Calculated properties

When H in an interstitial position (Hᵢ) in α-quartz GeO₂ in P3₁21 (net spin 1 μB at charge 0 and 0 μB at charge -1) is calculated with DFT-r2SCAN (remark: one charge is never the lowest (negative U); one vibration describes it poorly; from an extrapolated curve; such values missed their lab check), the S (q = -1, from the q = 0 geometry) is 51.
We ran DFT-HSE06 on N on O's site near the interface of amorphous HfO2 on amorphous InGa3Zn2O8 (2.3 Å into the amorphous InGa3Zn2O8 from interface 1, at a site bonded to 2 Ga + 1 In, Fermi level at the VBM of amorphous InGa3Zn2O8, against N2 molecules and O2 molecules) (remark: one site in one model; includes a wider rearrangement of the stack; not converged with the cell's size; not checked against measurements) and found that its formation energy, charge state +3 is -2.57 eV, its formation energy, charge state +2 is -0.09 eV, its formation energy, charge state +1 is 1.97 eV and its formation energy, charge state -1 is 6.81 eV.
We ran DFT-r2SCAN on an O atom (bonded to 1 In and 2 Ga; 2.98 Å from the defect) at interstitial H (charge -1; as H on metal; nearest metals Ga at 1.7 Å, In at 2.1 Å, Zn at 3.5 Å, Ga at 3.6 Å and Ga at 3.8 Å) in a-In–Ga–Zn–O with cation ratio In:Ga:Zn = 1:2:1 (remark: not checked against measurements; a learned potential made the glass; usually not the lowest form at this charge; includes a lasting rearrangement of the glass; without the cell's charged background, about 0.2 eV higher per unit of positive charge; with the core hole its sign may differ) and found that its initial-state O 1s core-level shift (CLS) from the mean O binding energy in the defect-free film is 0.12 eV and its initial-state contribution to the O 1s binding energy shift, referenced to the same atom with no defect present is 0.03 eV.
When the reaction H* + H* → H2(g) (recombinative desorption; both atoms leave one Si atom) with both atoms from the first of two neighbouring top atoms that aren't dimerised (SiH-H and SiH-H) on Si(001)-(2×1):H at an in-plane strain of −1.5% (2.29 nm² cell) is calculated with rev-vdW-DF2//r2SCAN+rVV10 (remark: not checked against measurements; includes a rearrangement after desorption), the desorption energy of the gas-phase product is -0.25 eV.
We ran DD-PBE0 on HSE06 geometries on the Ti-Zr pair (Ti_Hf–Zr_Hf) in m-HfO₂ (charge +1, spin 1/2, about C1 symmetry, nucleus: O with 3 Hf at 2.03 to 2.19 Å, 2.76 Å from the atom with the most spin) (remark: the sign means little, as η is near 1) and found that its ¹⁷O quadrupole coupling constant is -1.34 MHz.
When an As-for-O substitution (As_O) in B4 OZn (net spin 0 μB at charge +3 and 1 μB at charge +2) is calculated with DD-r2SCAN (remark: it has rearranged away from the named sites; the same atoms are lower as another defect; a lower electronic state was found; one charge is never the lowest (negative U); one vibration describes it poorly; such barriers missed their lab check, and real ones can be far lower), the classical barrier for hole capture at charge state +2 (configuration-coordinate diagram) is 0.10 eV.
We ran ωB97M-V//PBE0-D3(BJ) on the gas-phase reaction HfCl3(NHtBu) → HfCl3(NH2) + Me2C=CH2 (remark: not checked against measurements) and found that its ΔG_rxn at 298 K and 1 bar is 17 kJ/mol and its ΔG_rxn at 500 K and 1 bar is -24 kJ/mol.
We ran r2SCAN+rVV10 on the band of the rock of CH3 bonded to C (mixed with the O-C stretch of CH2 bonded to C and O; C-C stretch of CH3 bonded to C; the 2nd highest in wavenumber of 3 such; 3 modes per cell) at the reacting site after the step O-H* + Si(OEt)4 → O-Si(OEt)3* + EtOH on amorphous InGaZnO4 with 6.9 OH per nm² (1.2 nm² cell) (remark: one small patch, and a learned potential made the glass; the product may have lower forms) and found that its proportion of the band due to the named motion is 53 %.